Calculated properties

With DFT (r2SCAN), we obtain for NbO2 (niobium dioxide) (P21/c) a bulk modulus of 230 GPa. Experiment gives NbO2 (tetragonal, I41/a) a bulk modulus of 235.8 GPa (298 K, adiabatic, Hill average from single-crystal constants, ultrasonic pulse).
Calculations on TiZn2Sn (P4/mmm) with DFT (r2SCAN) yield a bulk modulus of 106 GPa.
With r²SCAN+rVV10, we obtain for Cu2GeTe3 (copper germanium telluride) (Imm2) a bulk modulus of 58 GPa.
Calculations on CaFeV(P2O7)2 (P1) with r²SCAN+U yield a bulk modulus of 66 GPa.
Calculations on Sr2PdO3 (Immm) with DFT (r2SCAN) yield a bulk modulus of 110 GPa.
With DFT (r2SCAN), we obtain for Mo2Pd8Cu (C2/m) a bulk modulus of 199 GPa.
Calculations on Pd3Au5 (Cmmm) with DFT (r2SCAN) yield a bulk modulus of 165 GPa.
Calculations on Ca2Ir4GaGe3 (P-4m2) with DFT (r2SCAN) yield a bulk modulus of 147 GPa.
Calculations on LaY6Sc (P4/mmm) with DFT (r2SCAN) yield a bulk modulus of 37 GPa.
Calculations on YAlO3 (Cmcm) with DFT (r2SCAN) yield a bulk modulus of 125 GPa. Measurements on YAlO3 (Pnma) find a bulk modulus of 192 GPa.
Calculations on Ba5Se4S (Immm) with r²SCAN+rVV10 yield a bulk modulus of 42 GPa.
With DFT (r2SCAN), we obtain for ScTaP (Pnma) a bulk modulus of 158 GPa.
Calculations on FeRh9Pt2 (P4/mmm) with DFT (r2SCAN) yield a bulk modulus of 266 GPa.
With DFT (r2SCAN), we obtain for Zr3Ni4Bi4 (I-42m) a bulk modulus of 104 GPa.
With DFT (r2SCAN), we obtain for MoFe2Ni9 (P4/mmm) a bulk modulus of 224 GPa.
Calculations on LaHfTaIr2 (I-4m2) with DFT (r2SCAN) yield a bulk modulus of 152 GPa.